amorphous indium gallium zinc oxide (In:Ga:Zn = 5:1:6 in atomic ratio) with interstitial hydrogen (162-atom sample no. 2) was studied in HSE06 (relaxed in HSE06) + transition-state theory with r2SCAN prefactors (remark: a learned potential made the glass; the activation energy is too high, to judge by measurements), where its log₁₀(D / cm² s⁻¹) in charge state +1 at 100 °C equals -14.2, its log₁₀(D / cm² s⁻¹) in charge state +1 at 200 °C equals -11.7, its log₁₀(D / cm² s⁻¹) in charge state +1 at 300 °C equals -10.1 and its log₁₀(D / cm² s⁻¹) in charge state +1 at 400 °C equals -9.0.
Within a collision-limit estimate on CCSD(T)//PBE0-D3(BJ), the gas-phase reaction TaCl4(hfac) → TaCl4 + hfac (hfac: hexafluoroacetylacetonato) (remark: not checked against measurements) is found to have an upper bound on log10(k∞/s⁻¹) at 200 °C of -23.3, an upper bound on log10(k∞/s⁻¹) at 300 °C of -15.5 and an upper bound on log10(k∞/s⁻¹) at 400 °C of -10.0.
A surface Ti atom (bonded to H and 8 Si, and to S of the adsorbate; level with the adsorbate-free surface's top heavy atom) beside reacted H2S (split into SH (on Si and Ti) and H (on Si and Ti)) on pristine C54 TiSi₂(001) (coverage 0.64 per nm²) was studied in RPBE ΔSCF on r2SCAN+rVV10 geometries (remark: its lab check passed, but had no case like this; the thin slab distorts; the surface is metastable, as it has a lower form; other products may be lower), where its ΔE_B(Ti 2p3/2) relative to the substrate line equals 0.58 eV.
Within r2SCAN, an In atom (bonded to 6 O at 2.11 to 2.59 Å) in glassy In₂O₃ (defect-free, quenched sample 4) (remark: such values missed their lab check, which had only other elements; a learned potential made the glass) is found to have a ¹¹⁵In C_Q of 220 MHz and a quadrupole asymmetry parameter η of 0.63.
Within PBEsol ΔSCF on r2SCAN+rVV10 geometries, an N atom (in C9H24HfN3; bonded to 2 C and Hf; one of 3 alike) of the adsorbed product of the step Si-H* + Hf(NEtMe)4 → Si-Hf(NEtMe)3* + HNEtMe on (111) face of silicon whose topmost atoms each carry a single hydrogen atom (coverage 0.87 per nm²) (remark: its lab check passed, but had no case like this; the product may have lower forms) is found to have a N 1s core-electron binding energy (CEBE) from the adsorbate-free substrate's vacuum level on a scale anchored to one measured line of 403.14 eV.
gaseous Al(hfac)⁺ (doublet, cation of: (hexafluoroacetylacetonato)aluminium) was studied in ωB97X-D3(BJ), where its ZPVE equals 1.886 eV.
Si substituting for Ir at the Σ5 (310)[001] symmetric tilt grain boundary in IrAl with the CsCl structure (one solute atom per 0.85 nm²) was studied in PBEsol (remark: not checked against measurements), where its ΔW_sep per solute atom (Rice-Wang), solute at the most stable site of either fracture surface, negative for embrittlement equals -1.21 eV.
the gas-phase dissociation C2H5Cl⁺ → CH2Cl⁺ + CH3 (parent molecule: chloroethane) was studied in ωB97M-V//ωB97X-D3(BJ) (remark: not checked against measurements), where its dissociation energy at 0 K equals 1.64 eV.